Computed values

crystal & system & functional & remark & distance from O to the nearest host atom [Å] & coordination number of O \\
\hline
an extra O atom in amorphous Ru50Zr50 & mean over cells, at the highest saddle of the easiest endless path & r2SCAN & a learned potential made the glass & 2.06 & 3.7 \\
additional O atom in a-Ni50Ta50 & in the deepest energy well of each simulation box, averaged over boxes & r2SCAN & a most stable site has a host atom moved to another place, and a lower one may have been missed; a learned potential made the glass & 2.08 & 5 \\